{"formula": "Ho-Tl-In compound HoTl3In4", "sg": "P4/mmm, no. 123", "xc": "DFT-r2SCAN", "E_f [eV atom⁻¹]": -0.23}
{"formula": "Ho-Al compound HoAl3", "sg": "Pm-3m, no. 221", "xc": "phonons alone in r2SCAN, at 300 K", "r2SCAN electron mean free path at room temperature [nm]": 19.3}